DFT results

C on Si's site near the interface of nitrided SiO2 on the polar faces of 4H-SiC (1.9 Å into the amorphous SiO2 from interface 2, the C face, (000-1), of 4H-SiC against nitrided SiO2, at a site bonded to 4 O) was studied in r2SCAN (remark: one site in one model; shallow levels aren't counted; includes a wider rearrangement of the stack; its rebonding leaves an atom further out short of a bond; involves a charge that breaks a bond of the interface's own), where its favored charge state with the Fermi energy at the 4H-SiC VBM equals 1 e and its lowest-formation-energy charge state at the 4H-SiC conduction band minimum equals -2 e.
Within HSE06, H at an interstitial site near the interface between (0001)-oriented 4H-SiC and its Al2O3 overlayer (0.2 Å into the amorphous Al2O3 from interface 2, the C face, (000-1), of 4H-SiC against Al2O3, bonded to 1 C at charge +1, bonded to 1 C at charge -1) (remark: one site in one model; shallow levels aren't counted; includes a wider rearrangement of the stack) is found to have a favored charge state with the Fermi energy at the 4H-SiC VBM of 1 e and a lowest-formation-energy charge state at the 4H-SiC conduction band minimum of -1 e.